## Ni2CoSi6 (P-3m1, #164), arsenic dopant on a silicon site (next to 3 Co, 1 Ni and 6 Si), 1 out of 24
PET-OMat-S (machine-learned potential) results
ΔE_sub: 0.95 eV

## ZrTi3O8 (Immm)
r²SCAN results
a: 6.084 Å
b-axis length: 6.568 Å
crystallographic density Dx: 4.543 g cm⁻³
average nearest-neighbor distance ⟨dNN⟩: 1.966 Å
mean Zr–neighbor distance (6 nearest neighbors): 2.079 Å

## TiGeSi (C2/c, #15), (100) facet, 8.5 Å thick
SevenNet-0 (machine-learned potential) results
specific surface energy: 1.01 J m⁻²

## chalcopyrite silver gallium ditelluride
LDA results
calculated bandgap: 0.16 eV
expt.: band gap = 1.32 eV (chalcopyrite, 298 K, direct)

## tungsten monophosphide (P-6m2, #187), neutral tungsten self-interstitial, 36 atoms/cell
GGA-PBEsol results
largest displacement magnitude among host-lattice atoms: 0.369 Å

## Bi2Sb2SeSTe4, two-dimensional crystal
HSE results
remark: doubtful
electron affinity (EA): 4.86 eV

## rocksalt germanium carbide (Fm-3m, #225)
GGA-PBE results
a: 4.380 Å
crystallographic density Dx: 6.689 g cm⁻³
average nearest-neighbor distance ⟨dNN⟩: 2.190 Å
mean Ge–neighbor distance (6 nearest neighbors): 2.190 Å

## PtZrS2Se2 (Pm, #6)
MS2 results
directional harmonic mean hole mass ⟨1/mh*⟩⁻¹: 0.734 mₑ

## rhombohedral AlBiO3 (R3c, #161), neutral hydrogen interstitial, 40 atoms per supercell, pure elements as reference
PET-OMat-S (machine-learned potential) results
defect formation enthalpy ΔHf: 1.09 eV

## In2Sc3N5 (C2/m, #12), (100) facet, 18.4 Å thick
GGA-PBEsol results
workfunction: 5.12 eV

## CoThSi3 (I4mm, #107)
SevenNet-l3i5 (machine-learned potential) results
V/N: 16.6 Å³/atom

## lithium hexafluoroplatinate(IV) (P4_2/mnm, #136), (001) facet, 13.7 Å thick
LDA results
specific surface energy: 0.59 J m⁻²